Calculations on O_i near the m-ZrO₂(001)/a-SiO₂ interface (3.6 Å into the monoclinic ZrO2 from interface 1, bonded to 1 O + 3 Zr at charge +2, bonded to 3 Zr at charge -2) with HSE06 (remark: one site in one model; includes a wider rearrangement of the stack; the defect moves or rebonds away from this site; its depth differs with its charge; this method missed its lab check) yield a U_eff (q = -1) of -1.94 eV. With rev-vdW-DF2, we obtain for the reaction Rh(CH2CHCHCH2)(Cp)* + O* → Rh(CH2CHCCH2)(Cp)* + OH* on Rh(111) precovered with 10.2 O per nm² (lateral cell area: 1.57 nm²) (remark: this method missed its lab check on clean surfaces' barriers; an adsorbate's ring lies on the surface, and has nearly left its metal; the barrier may be too high, as the path starts above the reactants' lowest state) an E_act vs. separately adsorbed reactants of 1.90 eV. Calculations on wurtzite GaN with Lu on 33.3% of the cation sites ((0001) film at +2% biaxial strain, one quasi-random Ga32Lu16N48 cell, lowest unconstrained path found for polarization reversal in 48 formula units) with r²SCAN (remark: not checked against measurements) yield a polarisation switching barrier of 63.0 meV per formula unit. With BEEF-vdW on rev-vdW-DF2 geometries, we obtain for an ordered monolayer of the thiol C7H8S (R-SH → RS* + H*, R = benzyl, H* on a surface anion) on pristine (101̄0) face of GaN (surface density 3.04 molecules per nm², 1 in each cell) (remark: not checked against measurements) an average reaction energy per adsorbate (uncoated surface and gas as reference, negative = favourable) of -2.74 eV. With r²SCAN, we obtain for a Ga atom (neighbours O at 1.82, 1.82, 1.87 and 1.87 Å; nearest metal Ga at 2.88 Å; 3.35 Å from the defect) at interstitial H (charge +1; as a hydroxyl; nearest metals Ga at 2.5 Å, Ga at 2.6 Å, In at 2.7 Å, Ga at 3.2 Å and Ga at 3.4 Å) in amorphous In-Ga oxide (In:Ga = 1:5) (remark: not checked against measurements; a learned potential made the glass; includes a lasting rearrangement of the glass; without the cell's charged background, about 0.2 eV higher per unit of positive charge; with the core hole its sign may differ) an initial-state Ga 1s core-level shift (CLS) from the mean Ga binding energy in the defect-free film of 0.19 eV and an initial-state ΔBE(Ga 1s) vs. the same atom without the defect of 0.28 eV. Calculations on L12 ScIr3 (Pm-3m) with PBEsol + Boltzmann transport (remark: the same calculation in r2SCAN missed its lab check) yield an electron-phonon resistivity ρ_e-ph at T = 295 K of 18.4 micro-ohm cm and an electron-phonon resistivity ρ_e-ph at T = 373 K of 23.2 micro-ohm cm. With r2SCAN molecular dynamics, we obtain for a knocked-on aluminum atom in AlF₃ (α-AlF₃, 6 F neighbours, 176-atom supercell at 0 K, PKA direction [1 -0.81 -0.19 0.09], 38° from the closest bond direction, impact parameter 1.0 Å with the F atom 3.4 Å ahead, single trajectory at E_PKA = 42.8 eV) a PKA displacement at t = 3.22 fs of 0.55 Å, a PKA displacement at t = 5.18 fs of 0.87 Å, a PKA displacement at t = 7.28 fs of 1.16 Å, a PKA displacement at t = 11.25 fs of 1.68 Å, a PKA displacement at t = 16.51 fs of 2.31 Å and a PKA displacement at t = 23.74 fs of 2.94 Å. Calculations on N on O's site next to interstitial Na in alpha-quartz SiO2 (P3221) (in its lowest form at each charge) with r²SCAN (remark: not checked against measurements) yield a (+/0) defect level above the top of the valence band of 1.74 eV, a rate of change with pressure of E_T − E_V for the (+1/0) level of 24 meV/GPa and a pressure coefficient of the (+1/0) transition level relative to the conduction band, as depth below the CBM of 69 meV/GPa.